Relaxed structures from a DFT study of Sn on Ge's site next to a vacancy of Si in SiGe (F-43m); an ordered alloy

They can include metastable forms, forms that only their symmetry keeps from distorting, and reference structures, such as a clean host or a free molecule. Many lattices were held, and may come from another functional. Learned potentials proposed many of the starting structures, and made any amorphous part.

A supercell with the defect (107 Ge, 107 Si and 1 Sn atoms, charge -1, net moment 1 μB), relaxed in HSE06:
215
Lattice="-0.0001 0 -16.6403 16.6402 0 0.0001 0 -16.6402 0" pbc="T T T"
Ge 13.899 -13.854 -16.638
Ge 11.101 -5.521 -16.624
Ge 16.59 -5.496 -16.637
Ge 8.307 -2.805 -16.638
Ge 13.689 -2.597 -16.625
Ge 16.614 -0.008 -16.624
Si 12.559 -15.373 -15.357
Si 9.827 -1.466 -15.357
Si 1.382 -15.26 -15.257
Si 6.978 -15.278 -15.283
Si 4.178 -12.494 -15.262
Si 9.731 -12.524 -15.283
Si 1.398 -9.707 -15.252
Si 6.947 -9.725 -15.262
Si 12.481 -9.709 -15.258
Si 4.16 -6.944 -15.252
Si 9.713 -6.929 -15.257
Si 4.163 -1.388 -15.258
Si 15.27 -12.465 -15.25
Si 15.256 -6.932 -15.248
Si 1.385 -4.162 -15.248
Si 6.918 -4.177 -15.25
Si 12.522 -4.165 -15.23
Si 15.258 -1.429 -15.23
Ge 11.135 -13.958 -13.957
Ge 8.412 -0.042 -13.958
Ge 0.006 -13.868 -13.865
Ge 5.578 -13.888 -13.889
Ge 2.79 -11.103 -13.874
Ge 8.341 -11.125 -13.889
Ge 13.872 -11.093 -13.868
Ge 0.006 -8.323 -13.867
Ge 5.556 -8.337 -13.874
Ge 11.096 -8.322 -13.87
Ge 2.776 -5.553 -13.867
Ge 8.321 -5.553 -13.865
Ge 5.546 -2.778 -13.868
Ge 11.1 -2.819 -13.852
Ge 2.776 -0.003 -13.87
Ge 13.913 -0.007 -13.852
Ge 13.873 -5.568 -13.846
Ge 0.021 -2.78 -13.846
Si 4.178 -15.26 -12.496
Si 9.734 -15.281 -12.521
Si 15.271 -15.252 -12.461
Si 1.398 -12.483 -12.483
Si 6.947 -12.493 -12.495
Si 12.488 -12.526 -12.526
Si 4.166 -9.713 -12.482
Si 9.713 -9.725 -12.496
Si 15.256 -9.706 -12.476
Si 1.387 -6.934 -12.475
Si 6.936 -6.945 -12.483
Si 12.483 -6.947 -12.468
Si 4.159 -4.162 -12.476
Si 9.705 -4.178 -12.461
Si 15.26 -4.167 -12.473
Si 1.4 -1.39 -12.468
Si 6.98 -1.395 -12.526
Si 12.489 -1.396 -12.492
Ge 2.79 -13.874 -11.103
Ge 8.34 -13.887 -11.125
Ge 13.873 -13.868 -11.093
Ge 0.007 -11.095 -11.096
Ge 5.557 -11.104 -11.105
Ge 11.104 -11.12 -11.122
Ge 2.776 -8.323 -11.094
Ge 8.327 -8.337 -11.103
Ge 13.87 -8.324 -11.08
Ge 5.548 -5.554 -11.095
Ge 11.096 -5.562 -11.081
Ge 0.001 -5.547 -11.078
Ge 2.777 -2.777 -11.08
Ge 8.321 -2.779 -11.093
Ge 13.869 -2.776 -11.093
Ge 0.015 -0.003 -11.081
Ge 5.574 -0.011 -11.123
Ge 11.106 -0.013 -11.103
Si 1.397 -15.252 -9.706
Si 6.945 -15.259 -9.727
Si 12.481 -15.256 -9.71
Si 4.165 -12.482 -9.713
Si 9.712 -12.492 -9.727
Si 15.255 -12.475 -9.704
Si 1.386 -9.705 -9.704
Si 6.935 -9.712 -9.713
Si 12.479 -9.715 -9.713
Si 4.158 -6.933 -9.704
Si 9.705 -6.944 -9.706
Si 15.249 -6.928 -9.691
Si 1.381 -4.156 -9.691
Si 6.928 -4.161 -9.704
Si 12.48 -4.159 -9.703
Si 4.168 -1.386 -9.713
Si 9.709 -1.387 -9.71
Si 15.253 -1.387 -9.703
Ge 0.005 -13.866 -8.322
Ge 5.554 -13.873 -8.338
Ge 11.093 -13.867 -8.326
Ge 2.775 -11.094 -8.323
Ge 8.326 -11.101 -8.338
Ge 13.869 -11.081 -8.319
Ge -0.001 -8.315 -8.311
Ge 5.547 -8.322 -8.322
Ge 11.095 -8.313 -8.314
Ge 8.319 -5.552 -8.322
Ge 2.768 -5.546 -8.311
Ge 13.862 -5.534 -8.3
Ge 5.534 -2.776 -8.319
Ge 11.094 -2.771 -8.318
Ge 16.627 -2.769 -8.299
Ge 2.766 -0.002 -8.314
Ge 8.32 0 -8.326
Ge 13.864 0 -8.318
Si 4.157 -15.251 -6.944
Si 9.704 -15.251 -6.938
Si 15.252 -15.25 -6.933
Si 1.385 -12.475 -6.931
Si 6.934 -12.481 -6.945
Si 12.478 -12.468 -6.945
Si 4.157 -9.704 -6.932
Si 9.704 -9.704 -6.944
Si 15.247 -9.692 -6.922
Si 1.377 -6.924 -6.921
Si 6.928 -6.931 -6.931
Si 12.471 -6.908 -6.907
Si 4.145 -4.153 -6.922
Si 9.703 -4.159 -6.933
Si 15.235 -4.141 -6.903
Si 1.36 -1.377 -6.907
Si 6.921 -1.384 -6.945
Si 12.47 -1.377 -6.923
Ge 2.772 -13.866 -5.55
Ge 8.315 -13.862 -5.554
Ge 13.87 -13.849 -5.568
Ge 5.547 -11.093 -5.553
Ge 11.092 -11.078 -5.56
Ge 8.319 -8.319 -5.55
Ge 8.302 -2.777 -5.568
Ge 5.531 0.001 -5.56
Ge 11.08 -16.627 -5.54
Ge 16.592 -16.636 -5.501
Ge 16.637 -11.082 -5.542
Ge 2.767 -8.314 -5.543
Ge 13.86 -8.297 -5.529
Ge 5.535 -5.544 -5.542
Ge 11.09 -5.5 -5.502
Ge 16.626 -5.532 -5.529
Ge 2.75 -2.767 -5.529
Ge 13.843 -2.749 -5.508
Si 1.384 -15.252 -4.158
Si 6.912 -15.248 -4.178
Si 12.483 -15.222 -4.177
Si 4.157 -12.475 -4.16
Si 9.701 -12.459 -4.179
Si 15.252 -12.478 -4.16
Si 1.377 -9.691 -4.151
Si 6.928 -9.703 -4.16
Si 12.478 -9.702 -4.157
Si 4.144 -6.923 -4.151
Si 9.705 -6.931 -4.158
Si 6.931 -4.159 -4.16
Si 4.155 -1.385 -4.157
Si 9.676 -1.389 -4.177
Si 15.231 -6.898 -4.134
Si 1.351 -4.138 -4.134
Si 12.439 -4.067 -4.069
Si 15.159 -1.345 -4.068
Ge 8.305 -16.622 -2.808
Ge 0.004 -13.863 -2.775
Ge 5.544 -13.865 -2.779
Ge 11.075 -13.851 -2.809
Ge 2.77 -11.084 -2.775
Ge 8.318 -11.091 -2.779
Ge 13.864 -11.094 -2.771
Ge 5.537 -8.317 -2.775
Ge 11.095 -8.313 -2.767
Ge 16.625 -8.297 -2.764
Ge 8.316 -5.551 -2.775
Ge 2.75 -5.532 -2.764
Ge 5.547 -2.771 -2.771
Ge 2.766 -0.001 -2.767
Ge 13.712 -16.603 -2.659
Ge 13.846 -5.493 -2.737
Ge 16.586 -2.753 -2.737
Ge 11.057 -2.62 -2.661
Si 9.826 -15.372 -1.447
Si 4.163 -15.257 -1.388
Si 15.249 -15.248 -1.391
Si 1.39 -12.477 -1.385
Si 6.974 -12.521 -1.393
Si 12.481 -12.497 -1.397
Si 4.165 -9.711 -1.384
Si 9.71 -9.71 -1.388
Si 15.25 -9.702 -1.385
Si 1.359 -6.905 -1.373
Si 6.93 -6.937 -1.385
Si 12.472 -6.917 -1.376
Si 4.155 -4.157 -1.385
Si 9.701 -4.156 -1.39
Si 1.371 -1.379 -1.376
Si 6.95 -1.388 -1.397
Si 15.148 -4.055 -1.32
Sn 11.648 -0.554 -0.541
Ge 8.405 -13.952 -0.049
Ge 2.775 -13.873 0
Ge 0.011 -11.082 -0.001
Ge 5.572 -11.119 -0.011
Ge 11.104 -11.104 -0.011
Ge 2.765 -8.312 -0.004
Ge 8.326 -8.322 0
Ge 13.865 -8.312 0.001
Ge 5.536 -5.557 -0.002
Ge 2.765 -2.771 0.001
Ge 5.558 -0.011 -0.011
